crystal, space group, method, Debye temperature from elastic constants [K]
monoclinic Cd3HgSSe3, "Cm, monoclinic", Stillinger-Weber (force field), 241.8